DFT results

[r2SCAN-D4/SMD//B3LYP-D4] the aqueous cleavage of the Si-Si bond of SiF-Si under the dimer of a nine-atom cage cut from Si(100) and capped with H (a cluster model of silicon) by F⁻, 3 further explicit waters, etchant at 1 mol/L, associative path (remark: this method missed its lab check; rough, as its top isn't a saddle): Gibbs energy of activation at 25 °C taken as the largest increase from the reactants or any preceding minimum = 65.0 kJ mol⁻¹, log10 of the per-bond transition state theory rate in s⁻¹ at 25 °C in 1 M etchant = 1.4
[rev-vdW-DF2] reaction Al(Cp)* → Al* + (Cp)* on Al/Sc-terminated Al3Sc(111) (remark: this method puts whole depositions too far uphill): reaction energy at infinite separation of the adsorbed species = -0.62 eV
[PBE0-D3(BJ)//ωB97X-D3(BJ)] gas-phase dissociative electron attachment e⁻ + CF2=CFCH=CH2 → CF2CFCHCH⁻ + H, parent molecule: 1,1,2-trifluoro-1,3-butadiene (remark: not checked against measurements): thermochemical threshold Eth(0 K) = 3.38 eV
[RPBE//r2SCAN+rVV10] bulk solid CoCl2 [R-3m], etch reaction CoCl2(s) + 2 HCOOH(g) → Co(HCOO)2(g) + 2 HCl(g) (remark: only r2SCAN+rVV10 has a lab check's verdict; its electronic state is in doubt): net reaction energy per atom removed = 1.49 eV
[RPA+rSE@PBEsol//r2SCAN+rVV10] SiMe3(OMe) adsorbed on hydroxylated α-Al2O3(0001), with 15.3 bridging OH per nm², coverage 0.73 per nm², intact (remark: not checked against measurements): energy of adsorption, negative when adsorption is favorable = -0.68 eV
[r2SCAN+rVV10] zinc-blende aluminium antimonide, P_Al defect: Bader charge of the P atom in charge state +2 = -0.51 e, Bader charge of the P atom in charge state +1 = -0.42 e, Bader charge of the P atom in charge state 0 = -0.34 e, Bader charge of the P atom in charge state -1 = -0.49 e
[r2SCAN+rVV10] methylated a-SiO2 (SiOCH model) with 2.8 Si-CH3 and 1.4 OH per nm², reaction OH* + EtSH → SEt* + H2O (EtSH = ethanethiol), in-plane cell area 1.45 nm² (remark: this method missed its lab check on barriers; one patch of a glass that a learned potential made; the slab may have a lower form): Ea from the adsorbed state = 1.64 eV, TS energy relative to separated reactants = 1.02 eV
[rev-vdW-DF2 with HSE06 band edges] IGZO [#160], Pt_Ga defect, μi = μi(pure element) for every species (remark: not checked against measurements): formation energy (EF = Eg/2) = 5.63 eV, q minimizing the formation energy E_f(q) at EF = Eg/2 above the VBM = 0.00 e